Simulation summary

r2SCAN predicts that tetragonal FeSbO₄(100) in I4₁md has a surface energy γ of 1.10 J/m². r2SCAN gives monoclinic Ni₂GaAs(011) in P2₁/c (NM calculation) a surface energy γ of 1.19 J/m². r2SCAN predicts that rhombohedral In₃CrO₆(213̄1) in R3̄ (remark: may be polar) has a surface energy γ of 1.38 J/m². r2SCAN gives tetragonal CuCd₂GaTe₄(110) in I4̄ a surface energy γ of 0.52 J/m². r2SCAN predicts that cubic La₁₂Ni₆Pb(100) in Im3̄ (NM calculation) has a surface energy γ of 0.88 J/m². r2SCAN gives monoclinic Ca₂PtSi₂(201̄) in C2/m a surface energy γ of 0.65 J/m². r2SCAN predicts that tetragonal Fe₈Co(332) in I4/mmm has a surface energy γ of 2.68 J/m². r2SCAN gives rhombohedral Ti₆GeN(055̄4) in R3̄m a surface energy γ of 2.21 J/m². r2SCAN predicts that spinel MnCr₂S₄(311) in Fd3̄m has a surface energy γ of 1.01 J/m². r2SCAN predicts that half-Heusler ScNiSb(100) (NM calculation) (remark: may be polar) has a surface energy γ of 1.58 J/m². r2SCAN predicts that orthorhombic CaMgO₂(102) in Pmmn has a surface energy γ of 0.84 J/m². r2SCAN predicts that trigonal Li₂BaTe₂(0001) in P3̄m1 has a surface energy γ of 0.27 J/m². r2SCAN+U gives monoclinic Rb₂Ti₄O₉(100) in C2/m a surface energy γ of 0.32 J/m². r2SCAN predicts that tetragonal K₂ZnSiTe₄(301) in I4̄2m has a surface energy γ of 0.29 J/m². r2SCAN+rVV10 predicts that tetragonal ordered Mg₀.₅Zn₀.₅Se(100) in P4̄m2 has a surface energy γ of 0.58 J/m². r2SCAN gives orthorhombic InOF(111) in Fddd a surface energy γ of 1.03 J/m². r2SCAN gives hexagonal Nb₄Fe₃(101̄2) in P6/mmm a surface energy γ of 2.53 J/m². r2SCAN gives tetragonal Fe₅Si₂B(100) in I4/mcm a surface energy γ of 2.37 J/m². r2SCAN+rVV10 predicts that monoclinic AgZnInTe₃(112) in Cm has a surface energy γ of 0.41 J/m². r2SCAN gives monoclinic Sc₄TiN₅(101) in C2/m a surface energy γ of 1.39 J/m². r2SCAN gives orthorhombic Mn₂CoSn(100) in Imm2 a surface energy γ of 1.30 J/m². r2SCAN predicts that the (01-18) surface of InGaAsP in R3m has a surface energy γ of 0.61 J/m². r2SCAN+rVV10 gives monoclinic PaCl₅(111̄) in C2/c a surface energy γ of 0.14 J/m². r2SCAN+rVV10 gives orthorhombic CsH₂AsO₄(210) in Fdd2 a surface energy γ of 0.36 J/m². r2SCAN+U predicts that monoclinic CaCrF₅(112̄) in C2/c has a surface energy γ of 0.57 J/m². r2SCAN gives stannite-type Cu₂ZnGeSe₄(112) a surface energy γ of 0.47 J/m². r2SCAN gives the (221) surface of Ti3Si2 in P4/mbm a surface energy γ of 2.26 J/m². r2SCAN+rVV10 predicts that tetragonal ZnBeTe₂(112) in P4̄m2 has a surface energy γ of 0.49 J/m². r2SCAN+rVV10 gives monoclinic C₁₈H₁₀O₃NSF₅(101̄) in P2₁ a surface energy γ of 0.13 J/m². r2SCAN gives CaMgSiO₄ olivine(100) a surface energy γ of 1.17 J/m². r2SCAN gives monoclinic CrMnSi₂(102) in P2₁ a surface energy γ of 2.00 J/m². r2SCAN gives tetragonal LiAgAl₂Se₄(101) in I4̄ a surface energy γ of 0.47 J/m².